First-principles data

According to PBEsol, ordered Ta0.5Nb0.5P in Pc has a wavenumber of the lowest-lying optical phonon at the Brillouin zone centre (negative if imaginary) of 137.2 cm-1.